DFT results

When V(N)–Ga(Al) in wurtzite AlN (charge +2, spin 1/2, about Cs symmetry, nucleus: Al with 4 N at 1.87 to 1.92 Å, 6.35 Å from the atom with the most spin, mean of 2 alike) is calculated with r2SCAN on HSE06 geometries (remark: rough, as it's sensitive to the k-mesh; the isotropic part lacks core polarization), the a_iso(²⁷Al) is 9.35 MHz and the ²⁷Al anisotropic hyperfine constant b (A∥ = a + 2b) is 0.51 MHz.